First-principles data

CdMg4S2Se3 (R3m, no. 160) by PET-OMAD-S (machine-learned potential) → lowest optical phonon at the zone centre (negative if imaginary) 29.28 cm⁻¹
CuAlSe2 (P4_2/m, no. 84) by r²SCAN → elastic constant C33 54.15 GPa, elastic constant C44 3.49 GPa, Poisson's ratio (Hill average) 0.279, longitudinal speed of sound in a polycrystal 2.403 km/s, transverse speed of sound in a polycrystal 1.330 km/s, elastic Debye temperature 148.3 K